Q: What does PBE0-D3(BJ)//ωB97X-D3(BJ) give for gaseous ZrCl3(Me-amd) (name: trichloro(N,N'-dimethylacetamidinato)zirconium) (remark: not checked against measurements)?
A: The ionization energy without geometry relaxation is 8.51 eV, the adiabatic ionization energy (AIE) is 8.07 eV, the EA_vert is 0.51 eV, the adiabatic electron affinity EA_ad is 0.81 eV and the first VDE of the corresponding monoanion is 1.14 eV.

Task: estimate the rev-vdW-DF2 result for H in-diffusion at Al/Sc-terminated Al₃Sc(111) (1.1 H atoms/nm², from its most stable site up to 2.15 Å deep to that 2.15 to 4.3 Å deep) (remark: not checked against measurements).
Answer: overall energy barrier without zero-point correction 0.37 eV, zero-point energy correction to the barrier 0 eV and pre-exponential factor at 300 °C 8.7e+12 s⁻¹

Q: What does PBEsol on rescaled r2SCAN geometries give for (111) cleavage through a layer of substitutional Mn on Cu sites in cubic Cu (Fm3̄m, No. 225) (4.52 Mn per nm² or 1 per 4 primitive cells of the plane, neutral cell, cut between atomic planes 2.06 Å apart) (remark: not checked against measurements)?
A: The change in unrelaxed cleavage energy per Mn atom with respect to the pristine crystal is -0.01 eV, the ideal cleavage strength (rigid separation, estimated at the opening where the r2SCAN stress peaks) is 23.5 GPa and the estimated change in peak cohesive stress (σ_max − σ_max,pure)/σ_max,pure at the r2SCAN peak-traction opening is -0.8 %.

Task: estimate the r²SCAN result for lithium at an interstitial site in cubic C (Fd3̄m, No. 227).
Answer: lithium Bader net charge at a total defect charge of +1 0.80 e and lithium Bader net charge at a total defect charge of 0 0.80 e

Task: estimate the HSE06 ΔSCF on r2SCAN+rVV10 geometries result for a Si atom (in C4H11NSi; bonded to 2 C and N, and to N of the surface) of reacted SiMe3(NMe2) (split into C4H11NSi (on N and Si), H (on N) and CH3 (on Si)) on bare β-Si3N4(0001) (coverage 0.67 per nm²) (remark: its lab check passed, but had no case like this; the surface is metastable, as it has a lower form; other products may be lower).
Answer: Si 2p3/2 XPS binding energy referred to the vacuum level of the surface before adsorption and calibrated to a single measured peak 107.85 eV and ΔBE(Si 2p3/2) vs. the substrate peak 1.03 eV

Task: estimate the LAK + Boltzmann transport with a constant mean free path result for tetragonal Hf₂PdH₂ (I4/mmm, No. 139) (r2SCAN structure) (remark: not checked against measurements).
Answer: orbital MR (B ⊥ I, Bλ = 100 T nm, three-axis average) 1.0 %, orbital MR (B ⊥ I, Bλ = 1000 T nm, three-axis average) 31 %, orbital magnetoresistance with field parallel to current (average of three axes, B times mean free path = 100 T nm) 0.55 % and orbital magnetoresistance with field parallel to current (average of three axes, B times mean free path = 1000 T nm) 14 %

Q: What does r2SCAN with semicore states give for an O atom (bonded to 3 In and 1 Zn at 2.11 to 2.24 Å) in amorphous multicomponent oxide with In, Ga and Zn cations in a mole ratio of 10:1:1 (defect-free, quenched sample 1) (remark: such values missed their lab check; a learned potential made the glass)?
A: The ¹⁷O C_Q is 3.48 MHz.

Q: What does r²SCAN give for an In atom (neighbours O at 2.02, 2.05, 2.06 and 2.13 Å; nearest metal Ga at 3.24 Å; 2.78 Å from the defect) at an O vacancy (charge +1; the missing O was bonded to 2 In and 2 Ga; nearest metals Ga at 1.9 Å, In at 2.3 Å, Ga at 2.5 Å, In at 2.8 Å and In at 3.6 Å) in amorphous In-Ga-Zn oxide (In:Ga:Zn = 2:3:1) (remark: a learned potential made the glass; it may ionize in a larger cell; this form is never the stable one in HSE06)?
A: The s-orbital spin population in the atom's PAW sphere is 0.003 electrons, the p-orbital spin population in the atom's PAW sphere is 0.001 electrons and the d-orbital spin population in the atom's PAW sphere is 0.001 electrons.